Calculations on near-interfacial arsenic vacancy in the Al2O3/In0.5Ga0.5As(110) system (5.0 Å into the In0.5Ga0.5As from interface 1, the upper (110) face of In0.5Ga0.5As against Al2O3, site bonded to 2 Ga + 2 In) with r²SCAN (remark: one site in one model; a metastable level in HSE06; includes a wider rearrangement of the stack; the same calculation in HSE06 missed its lab check) yield an E(0/-1) − E_V, with E_V of In0.5Ga0.5As of 0.07 eV.